Relaxed structures from a DFT study of interstitial La at the perfect screw dislocation in Si (Fd-3m)

They can include metastable forms and reference structures, such as a clean host or a free molecule. Learned potentials proposed many of the starting structures, and made any amorphous part.

The defect in the dipole's cell (LaSi576), relaxed in r2SCAN:
577
Lattice="20.3435 -18.8596 1.9249 19.8426 18.8596 -1.9245 0 0 15.3992" pbc="T T T"
Si 28.881 9.815 -0.863
Si 13.277 8.954 -0.707
Si 26.645 9.077 -0.668
Si 13.273 6.6 -0.633
Si 26.641 6.725 -0.647
Si 15.502 9.743 -0.57
Si 15.51 12.094 -0.563
Si 24.402 13.015 -0.554
Si 17.753 5.862 -0.458
Si 24.427 5.924 -0.468
Si 19.962 9.031 -0.488
Si 22.18 9.844 -0.509
Si 22.182 12.201 -0.482
Si 17.721 12.915 -0.472
Si 19.967 6.675 -0.428
Si 17.713 15.27 -0.371
Si 17.778 3.509 -0.308
Si 24.459 3.57 -0.315
Si 19.922 16.091 -0.328
Si 22.241 2.757 -0.25
Si 30.924 3.888 -0.173
Si 19.867 18.443 -0.104
Si 15.734 0.352 -0.022
Si 22.288 0.404 -0.038
Si 34.538 3.442 0.011
Si 13.571 -0.466 0.052
Si 26.644 -0.387 0.05
Si 5.603 0.445 0.064
Si 28.76 0.544 0.256
Si 5.492 2.787 0.332
Si 24.641 -3.516 0.402
Si 13.507 -2.824 0.367
Si 26.868 -2.715 0.543
Si 7.723 3.505 0.592
Si 11.3 -6.024 0.74
Si 11.319 -3.705 0.656
Si 7.71 5.878 0.69
Si 29.135 -6.682 0.823
Si 9.924 6.646 1.039
Si 9.92 9.009 0.957
Si 9.048 -6.681 1.091
Si 31.352 -5.917 1.143
Si 29.973 6.746 1.089
Si 29.987 9.096 1.068
Si 31.335 -3.541 1.209
Si 12.155 9.755 1.17
Si 12.205 2.668 1.343
Si 14.404 5.833 1.34
Si 27.725 6.034 1.301
Si 25.527 9.861 1.289
Si 25.536 12.225 1.324
Si 14.379 12.895 1.326
Si 33.578 -2.85 1.381
Si 6.76 -2.653 1.383
Si 16.626 6.627 1.44
Si 16.623 8.98 1.375
Si 23.303 9.066 1.403
Si 18.839 9.793 1.432
Si 4.545 -3.483 1.496
Si 14.423 3.477 1.493
Si 27.669 3.712 1.476
Si 21.088 5.896 1.507
Si 23.304 6.709 1.455
Si 18.838 12.148 1.452
Si 21.053 12.96 1.46
Si 10.291 -0.553 1.601
Si 33.539 -0.506 1.572
Si 18.9 2.72 1.649
Si 21.104 3.539 1.645
Si 21.036 15.313 1.574
La 31.209 1.835 1.722
Si 25.505 2.795 1.67
Si 35.738 0.339 1.782
Si 23.322 -0.399 1.947
Si 12.41 0.347 1.885
Si 2.21 0.411 1.87
Si 18.985 0.371 1.917
Si 25.485 0.43 1.893
Si 16.779 -0.445 1.961
Si 6.684 -0.331 2.012
Si 35.586 2.686 2.01
Si 19.203 -16.138 2.104
Si 21.4 -15.313 2.158
Si 21.273 -3.559 2.217
Si 16.833 -2.798 2.192
Si 21.348 -12.961 2.309
Si 16.855 -12.255 2.348
Si 19.08 -6.721 2.338
Si 21.3 -5.913 2.349
Si 14.621 -3.601 2.298
Si 23.484 -2.741 2.267
Si 4.374 3.572 2.26
Si 14.621 -13.075 2.431
Si 23.565 -12.155 2.391
Si 16.857 -9.89 2.418
Si 23.562 -9.799 2.431
Si 19.083 -9.08 2.373
Si 14.629 -5.955 2.428
Si 25.784 -6.64 2.51
Si 10.155 -2.771 2.519
Si 25.782 -8.995 2.569
Si 28.028 -3.509 2.58
Si 8.822 2.866 2.639
Si 12.394 -9.091 2.655
Si 12.411 -6.742 2.653
Si 28.02 -5.878 2.693
Si 28.715 0.541 2.936
Si 8.718 0.562 2.921
Si 11.057 5.842 3.031
Si 31.087 5.921 2.997
Si 28.843 9.918 3
Si 32.501 -6.753 3.071
Si 7.922 -5.844 3.066
Si 13.272 8.988 3.145
Si 7.942 -3.481 3.162
Si 30.245 -2.793 3.17
Si 11.067 3.477 3.174
Si 13.28 6.627 3.221
Si 26.629 9.112 3.213
Si 34.719 -3.607 3.33
Si 26.615 6.756 3.261
Si 15.5 9.766 3.272
Si 22.181 9.834 3.337
Si 15.498 12.121 3.273
Si 24.403 13.001 3.283
Si 28.694 2.875 3.424
Si 17.751 5.851 3.39
Si 24.401 5.944 3.395
Si 19.965 6.667 3.418
Si 19.963 9.022 3.359
Si 22.184 12.19 3.363
Si 17.716 12.927 3.373
Si 36.929 -2.798 3.477
Si 3.4 -2.722 3.471
Si 15.561 2.687 3.476
Si 17.775 3.497 3.538
Si 17.702 15.283 3.472
Si 19.913 16.098 3.52
Si 22.183 2.757 3.608
Si 24.367 3.589 3.552
Si 36.893 -0.443 3.684
Si 32.607 0.147 3.708
Si 3.254 -0.382 3.787
Si 26.695 -0.376 3.786
Si 15.608 0.346 3.836
Si 39.097 0.374 3.763
Si 19.852 18.449 3.762
Si 13.384 -0.468 3.933
Si 20.09 -0.422 3.874
Si 5.416 0.438 3.879
Si 22.276 0.405 3.86
Si 17.991 -15.363 4.007
Si 30.792 3.797 4.05
Si 22.513 -16.1 4.059
Si 17.946 -3.589 4.132
Si 20.157 -2.773 4.113
Si 30.403 -0.59 4.107
Si 34.551 3.443 4.061
Si 17.987 -13.012 4.245
Si 20.213 -12.198 4.242
Si 13.494 -2.809 4.215
Si 5.489 2.794 4.181
Si 24.688 -12.936 4.317
Si 20.209 -9.841 4.297
Si 22.434 -9.034 4.341
Si 15.745 -6.752 4.338
Si 22.429 -6.676 4.298
Si 17.964 -5.946 4.258
Si 24.623 -3.507 4.253
Si 15.735 -9.115 4.365
Si 24.653 -5.869 4.394
Si 26.849 -2.7 4.379
Si 13.495 -12.292 4.455
Si 26.91 -12.157 4.493
Si 13.51 -9.921 4.52
Si 26.907 -9.804 4.509
Si 11.26 -3.52 4.468
Si 7.67 3.681 4.478
Si 11.258 -5.891 4.576
Si 32.546 2.336 4.581
Si 7.671 5.998 4.555
Si 29.141 -6.695 4.68
Si 29.136 -9.053 4.754
Si 9.926 9.015 4.808
Si 9.922 6.659 4.883
Si 29.942 6.841 4.895
Si 29.962 9.162 4.884
Si 9.026 -6.601 4.955
Si 31.393 -6.029 4.985
Si 31.415 -3.709 5.046
Si 12.155 9.763 5.046
Si 6.775 -2.692 5.204
Si 12.217 2.639 5.22
Si 14.404 5.822 5.186
Si 27.749 5.944 5.151
Si 16.624 8.98 5.214
Si 25.505 9.893 5.152
Si 25.517 12.244 5.187
Si 14.393 12.865 5.203
Si 4.555 -3.503 5.332
Si 33.633 -2.895 5.285
Si 14.433 3.46 5.346
Si 16.627 6.624 5.286
Si 23.287 6.718 5.319
Si 23.293 9.073 5.262
Si 18.843 9.794 5.277
Si 18.843 12.15 5.292
Si 21.062 12.964 5.304
Si 8.702 0.528 5.439
Si 27.582 3.566 5.364
Si 21.077 5.9 5.363
Si 21.048 15.32 5.413
Si 18.888 2.722 5.507
Si 25.416 2.784 5.508
Si 21.088 3.546 5.515
Si 33.732 -0.561 5.604
Si 6.58 -0.369 5.714
Si 35.861 0.349 5.663
Si 18.965 0.371 5.748
Si 25.643 0.442 5.736
Si 16.777 -0.447 5.766
Si 23.431 -0.393 5.794
Si 2.212 0.409 5.763
Si 19.138 -16.135 5.915
Si 12.308 0.317 5.88
Si 35.703 2.699 5.95
Si 21.361 -15.323 5.981
Si 16.826 -2.797 6.033
Si 14.617 -3.602 6.14
Si 21.279 -3.551 6.071
Si 23.494 -2.735 6.128
Si 4.365 3.571 6.099
Si 21.347 -12.969 6.151
Si 16.857 -12.249 6.209
Si 23.568 -12.164 6.237
Si 19.084 -9.074 6.224
Si 19.083 -6.716 6.191
Si 21.303 -5.906 6.201
Si 14.627 -13.06 6.321
Si 16.86 -9.885 6.271
Si 23.56 -9.808 6.278
Si 14.63 -5.955 6.266
Si 8.833 2.75 6.344
Si 25.788 -9.025 6.412
Si 12.404 -6.723 6.449
Si 25.783 -6.662 6.354
Si 28.012 -3.505 6.409
Si 12.385 -9.078 6.469
Si 28.009 -5.874 6.537
Si 10.165 -2.881 6.516
Si 30.838 3.757 6.505
Si 30.379 -0.538 6.619
Si 10.272 -0.576 6.782
Si 31.067 6.064 6.766
Si 7.9 -5.828 6.946
Si 30.265 -2.858 6.881
Si 11.04 5.836 6.874
Si 28.852 9.884 6.867
Si 32.502 -6.743 6.968
Si 11.036 3.47 6.997
Si 13.28 8.952 6.99
Si 26.628 9.106 7.042
Si 7.911 -3.471 7.055
Si 13.275 6.599 7.065
Si 26.613 6.757 7.072
Si 15.507 9.735 7.124
Si 15.519 12.082 7.126
Si 24.401 13.018 7.15
Si 34.743 -3.654 7.213
Si 28.772 2.838 7.247
Si 17.753 5.863 7.244
Si 24.404 5.938 7.242
Si 19.962 9.032 7.213
Si 22.179 9.846 7.196
Si 22.181 12.203 7.219
Si 17.727 12.911 7.223
Si 36.94 -2.808 7.341
Si 3.421 -2.723 7.309
Si 15.574 2.695 7.338
Si 19.967 6.677 7.276
Si 17.723 15.265 7.319
Si 32.438 0.387 7.353
Si 17.78 3.511 7.4
Si 24.377 3.585 7.433
Si 19.931 16.087 7.367
Si 22.188 2.759 7.471
Si 36.912 -0.456 7.576
Si 3.389 -0.379 7.641
Si 39.096 0.371 7.637
Si 19.885 18.439 7.584
Si 20.072 -0.418 7.705
Si 15.737 0.354 7.68
Si 22.274 0.405 7.675
Si 13.573 -0.463 7.753
Si 26.671 -0.362 7.752
Si 5.61 0.441 7.757
Si 22.499 -16.096 7.893
Si 18.069 -15.355 7.901
Si 34.514 3.485 7.913
Si 17.942 -3.577 7.979
Si 20.152 -2.767 7.961
Si 28.792 0.566 7.994
Si 32.264 2.698 8.044
Si 5.498 2.784 8.019
Si 18.013 -13.003 8.095
Si 20.229 -12.19 8.087
Si 20.218 -9.835 8.144
Si 22.434 -6.674 8.147
Si 17.964 -5.932 8.107
Si 24.644 -3.513 8.103
Si 13.508 -2.82 8.066
Si 24.689 -12.935 8.172
Si 15.745 -9.087 8.212
Si 22.44 -9.029 8.188
Si 15.744 -6.731 8.187
Si 24.658 -5.872 8.239
Si 26.866 -2.697 8.244
Si 13.497 -12.215 8.306
Si 7.727 3.504 8.284
Si 26.904 -12.137 8.389
Si 13.513 -9.854 8.362
Si 26.905 -9.787 8.385
Si 11.299 -6.015 8.441
Si 11.32 -3.698 8.356
Si 7.711 5.877 8.387
Si 29.141 -6.681 8.523
Si 29.141 -9.045 8.603
Si 9.924 6.644 8.737
Si 9.92 9.006 8.655
Si 29.998 9.103 8.744
Si 9.035 -6.631 8.81
Si 31.358 -5.913 8.842
Si 29.981 6.76 8.759
Si 31.363 -3.538 8.909
Si 12.155 9.75 8.868
Si 12.205 2.668 9.044
Si 14.403 5.833 9.04
Si 27.735 6.041 8.987
Si 25.521 9.869 9.005
Si 25.532 12.232 9.034
Si 14.391 12.864 9.02
Si 33.606 -2.835 9.097
Si 6.76 -2.653 9.089
Si 27.7 3.724 9.139
Si 16.626 6.626 9.142
Si 16.624 8.978 9.075
Si 23.299 9.072 9.113
Si 18.839 9.793 9.134
Si 4.543 -3.481 9.197
Si 14.422 3.477 9.196
Si 21.086 5.898 9.216
Si 23.3 6.715 9.17
Si 18.839 12.147 9.152
Si 21.053 12.96 9.163
Si 10.291 -0.55 9.303
Si 33.529 -0.49 9.278
Si 25.533 2.803 9.344
Si 21.036 15.313 9.276
Si 18.897 2.723 9.367
Si 21.099 3.543 9.378
Si 35.745 0.341 9.483
Si 23.338 -0.389 9.648
Si 12.41 0.347 9.586
Si 2.224 0.409 9.563
Si 18.985 0.374 9.625
Si 25.503 0.438 9.593
Si 16.78 -0.443 9.665
Si 6.683 -0.331 9.713
Si 35.746 2.699 9.729
Si 19.219 -16.135 9.777
Si 21.412 -15.31 9.838
Si 21.28 -3.551 9.916
Si 16.834 -2.795 9.893
Si 4.389 3.571 9.948
Si 21.353 -12.958 10.002
Si 16.882 -12.226 10.047
Si 19.088 -6.71 10.037
Si 21.306 -5.904 10.048
Si 14.622 -3.597 9.997
Si 23.49 -2.732 9.966
Si 14.656 -13.024 10.149
Si 23.569 -12.153 10.087
Si 16.871 -9.869 10.116
Si 23.564 -9.797 10.128
Si 19.094 -9.066 10.071
Si 14.632 -5.95 10.126
Si 25.788 -6.638 10.207
Si 10.154 -2.768 10.223
Si 25.783 -8.992 10.266
Si 28.039 -3.506 10.271
Si 8.817 2.866 10.338
Si 12.404 -9.081 10.351
Si 12.414 -6.735 10.35
Si 28.024 -5.874 10.389
Si 31.201 3.48 10.356
Si 28.807 0.574 10.514
Si 31.166 5.847 10.546
Si 8.716 0.562 10.623
Si 11.055 5.841 10.731
Si 28.867 9.877 10.705
Si 32.504 -6.759 10.768
Si 7.918 -5.832 10.79
Si 13.271 8.986 10.845
Si 7.94 -3.471 10.877
Si 30.259 -2.789 10.857
Si 28.957 2.866 10.912
Si 11.062 3.477 10.874
Si 13.277 6.626 10.921
Si 26.642 9.099 10.914
Si 34.746 -3.652 11.006
Si 26.636 6.743 10.957
Si 15.5 9.759 10.975
Si 22.178 9.837 11.045
Si 15.501 12.111 10.976
Si 24.399 13.003 10.991
Si 17.749 5.853 11.095
Si 24.422 5.938 11.096
Si 19.963 6.669 11.125
Si 19.961 9.024 11.064
Si 22.181 12.193 11.069
Si 17.716 12.923 11.076
Si 36.945 -2.813 11.17
Si 3.4 -2.722 11.174
Si 15.557 2.687 11.182
Si 17.769 3.499 11.249
Si 17.704 15.278 11.174
Si 19.913 16.096 11.224
Si 32.608 0.219 11.325
Si 22.235 2.761 11.32
Si 24.441 3.583 11.261
Si 36.93 -0.458 11.356
Si 26.785 -0.344 11.448
Si 3.254 -0.382 11.488
Si 15.606 0.346 11.539
Si 39.127 0.368 11.453
Si 19.854 18.446 11.466
Si 13.383 -0.469 11.635
Si 20.103 -0.414 11.576
Si 5.416 0.437 11.581
Si 22.293 0.41 11.561
Si 22.535 -16.1 11.739
Si 18.101 -15.345 11.71
Si 30.438 -0.559 11.722
Si 34.738 3.484 11.719
Si 17.954 -3.58 11.832
Si 20.165 -2.765 11.813
Si 18.016 -12.994 11.941
Si 20.234 -12.184 11.94
Si 24.641 -3.496 11.946
Si 13.494 -2.811 11.915
Si 32.651 2.489 11.92
Si 5.485 2.793 11.883
Si 24.69 -12.937 12.014
Si 20.222 -9.828 11.996
Si 22.444 -9.024 12.04
Si 15.755 -6.735 12.037
Si 22.439 -6.666 11.996
Si 17.974 -5.934 11.958
Si 13.538 -12.241 12.139
Si 15.757 -9.092 12.064
Si 24.661 -5.859 12.091
Si 26.862 -2.674 12.058
Si 26.911 -12.158 12.191
Si 13.535 -9.888 12.219
Si 26.907 -9.805 12.207
Si 11.26 -3.523 12.169
Si 7.666 3.68 12.179
Si 11.26 -5.894 12.276
Si 7.668 5.998 12.256
Si 29.139 -6.701 12.376
Si 29.135 -9.057 12.452
Si 30.007 6.664 12.521
Si 9.923 9.015 12.508
Si 9.919 6.658 12.584
Si 30.007 9.031 12.55
Si 9.037 -6.629 12.661
Si 31.391 -6.041 12.682
Si 31.405 -3.723 12.731
Si 12.152 9.761 12.747
Si 27.792 5.9 12.828
Si 33.644 -2.964 12.944
Si 6.771 -2.689 12.913
Si 12.209 2.638 12.921
Si 27.85 3.528 12.948
Si 14.4 5.822 12.887
Si 16.62 8.982 12.92
Si 25.515 9.882 12.851
Si 25.522 12.235 12.887
Si 14.39 12.857 12.904
Si 4.551 -3.501 13.038
Si 14.425 3.46 13.048
Si 16.622 6.626 12.989
Si 23.3 6.71 13.015
Si 23.3 9.067 12.962
Si 18.838 9.795 12.981
Si 18.839 12.152 12.998
Si 21.057 12.966 13.008
Si 33.798 -0.65 13.111
Si 8.698 0.528 13.143
Si 21.086 5.898 13.062
Si 21.043 15.321 13.119
Si 18.902 2.722 13.207
Si 25.607 2.789 13.174
Si 21.11 3.544 13.212
Si 35.898 0.322 13.33
Si 6.576 -0.366 13.422
Si 18.969 0.371 13.447
Si 25.695 0.44 13.394
Si 16.779 -0.447 13.466
Si 23.466 -0.381 13.487
Si 2.213 0.409 13.468
Si 19.232 -16.138 13.6
Si 12.305 0.316 13.58
Si 35.862 2.682 13.582
Si 21.425 -15.318 13.676
Si 16.827 -2.797 13.733
Si 14.617 -3.605 13.841
Si 21.293 -3.54 13.769
Si 23.51 -2.725 13.821
Si 4.369 3.571 13.809
Si 21.36 -12.965 13.852
Si 16.889 -12.221 13.904
Si 23.576 -12.16 13.938
Si 19.1 -9.059 13.925
Si 19.094 -6.703 13.891
Si 21.314 -5.896 13.9
Si 14.671 -13.035 14.002
Si 16.879 -9.863 13.972
Si 23.564 -9.805 13.978
Si 14.63 -5.959 13.967
Si 8.827 2.75 14.048
Si 25.791 -9.025 14.111
Si 12.403 -6.73 14.149
Si 25.782 -6.664 14.051
Si 28 -3.513 14.091
Si 12.395 -9.086 14.164
Si 28.006 -5.88 14.232
Si 10.164 -2.885 14.216
Si 30.35 -0.577 14.247
Si 32.572 2.528 14.331
Si 10.269 -0.579 14.482
Si 31.1 6.042 14.473
Si 7.907 -5.845 14.645
Si 30.248 -2.884 14.57
Si 11.038 5.837 14.574
Si 32.498 -6.746 14.668
Si 11.031 3.471 14.699
Si 7.914 -3.483 14.755
Si 34.739 -3.662 14.904
Si 32.524 0.188 14.857
Si 36.935 -2.816 15.043
Si 3.416 -2.721 15.014
Si 15.571 2.693 15.033
Si 28.81 2.852 15.016
Si 36.907 -0.465 15.27
Si 3.382 -0.378 15.349
Si 39.089 0.37 15.339
Si 20.081 -0.417 15.4
Si 22.505 -16.098 15.61
Si 18.178 -15.346 15.569
Si 17.945 -3.576 15.678
Si 20.157 -2.766 15.658
Si 18.024 -13 15.794
Si 20.237 -12.185 15.789
Si 20.223 -9.831 15.846
Si 22.436 -6.673 15.847
Si 17.966 -5.932 15.807
Si 24.689 -12.935 15.876
Si 15.748 -9.086 15.914
Si 22.443 -9.028 15.889
Si 15.746 -6.731 15.888
Si 24.659 -5.874 15.939
Si 13.519 -12.213 15.99
Si 26.904 -12.137 16.091
Si 13.516 -9.852 16.063
Si 26.904 -9.787 16.086
Si 29.139 -9.045 16.305
